DFT results

With r²SCAN+SOC, we obtain for VMo4 (C2/m) (remark: doubtful: it includes the strain energy of another functional's geometry) an E_f of -0.08 eV/atom.

Calculations on neutral V_In in InIr2Mg (No. 123) (32 atoms per supercell) with r²SCAN+SOC yield a density of states N(E) averaged over approximately E_F ± 0.4 eV of 0.572 states/eV per atom.

With DFT (PBEsol), we obtain for a neutral H interstitial in YScSe2 (R3m) (28-atom cell) a density of states N(E) averaged over approximately E_F ± 0.4 eV of 0.451 states/eV per atom.

With PBEsol+DMFT, we obtain for neutral V_Ca in AsCaMn2N (No. 63) (30 atoms per supercell) a max. long-lived d moment (PM state) of 4.341 Bohr magnetons and a maximum instantaneous local moment of a d shell of 4.423 Bohr magnetons.

Calculations on Al2IrLa (No. 160) with DFT (PBEsol) yield an average volume per atom of 21.4 Å3/atom.

Calculations on Ni5Pt3 (No. 65) with DFT (r2SCAN) yield a calculated bandgap of 0.00 eV.

Calculations on Al5Fe (No. 140) with MVS yield a density of states N(E) averaged over approximately E_F ± 0.4 eV of 0.561 states/eV per atom.

With DFT (r2SCAN), we obtain for CaPb4TeSe4 (I4/m) an average volume per atom of 30.1 Å3/atom.

With DFT (PBEsol), we obtain for a neutral N vacancy (site 1 of 3) in Ti8C3N5 (P-1) (32-atom cell) a density of states N(E) averaged over approximately E_F ± 0.4 eV of 0.335 states/eV per atom.

With DFT (r2SCAN), we obtain for Ru_Rh in CrRh3 (No. 221) (substituted fraction x = 1/24) (remark: doubtful) a density of states N(E) averaged over approximately E_F ± 0.4 eV of 1.008 states/eV per atom, a spin polarization around the Fermi energy of 23.28 %, a total magnetic moment per cell of 13.59 Bohr magnetons and a largest local magnetic moment (spin contribution) of 2.855 Bohr magnetons.

Calculations on the (110) facet of AlY8 (No. 139) (7.4 Å thick layer) with DFT (PBEsol) yield a density of states N(E) averaged over approximately E_F ± 0.2 eV of 1.790 states/eV per atom.

With r²SCANh, we obtain for CdPb4S4Te (No. 71) a calculated bandgap of 0.94 eV.

Calculations on As_Pd in In7Pd3 (No. 229) (substituted fraction x = 1/12) with DFT (r2SCAN) yield a cell length a of 9.558 Å, a mean dopant-site bond length (CN = 9) of 3.017 Å and a ΔV_atom/V_atom of 1.849 %.

With DFT (r2SCAN), we obtain for neutral He_i in GeIO6Rb (No. 149) (pure-element reservoirs, 27-atom supercell) a ΔE_f of 0.09 eV.

With HSE06+D3(BJ), we obtain for neutral V_Se (site 2 of 4) in S2Se4TiZr2 (No. 156) (36 atoms per supercell) a calculated largest E_g near the Fermi energy of 0.286 eV and a calculated E_LUMO − E_HOMO of 0.000 eV.

Calculations on the (100) surface of PuOs2Si2 (I4/mmm) (6.1 Å film) with DFT-LDA yield a density of states N(E) averaged over approximately E_F ± 0.2 eV of 2.360 states/eV per atom, a spin polarization around the Fermi energy of 74.26 % and a largest local magnetic moment (spin contribution) of 4.948 Bohr magnetons.

With DFT (PBEsol), we obtain for the (11-20) facet of Ca2GeSiZn2 (No. 187) (8.4 Å thick layer) (remark: doubtful: the gap is so narrow that the bands may be crossed or inverted) a calculated E_g (direct) of 0.141 eV.

Calculations on Al5NiRu4 (No. 12) with DFT (PBEsol) yield an E_f of -0.68 eV/atom.

With AM05, we obtain for YAgS2 (P3m1) a calculated largest E_g near the Fermi energy of 2.083 eV and a calculated E_LUMO − E_HOMO of 2.083 eV.

Calculations on Ca4CoNi3O4 (Fmmm) with HISS yield a magnetic moment of 0.09 Bohr magnetons per atom.

With DFT (PBEsol), we obtain for Fe4NiPt4 (No. 139) a calculated bandgap of 0.00 eV.

With DFT (r2SCAN), we obtain for the (11-20) facet of AlCoIr2 (No. 156) (8.1 Å thick layer) a magnetic moment of 0.52 Bohr magnetons per atom.

Calculations on a neutral Ti-on-Hf antisite in HfTiAl2 (P4/mmm) (32-atom cell) with r²SCAN+SOC yield a density of states N(E) averaged over approximately E_F ± 0.4 eV of 0.747 states/eV per atom.

With DFT (PBEsol), we obtain for Sb_As (site 5 of 6) in As6BGa5 (No. 1) (substituted fraction x = 1/24) a substitution energy of -0.01 eV.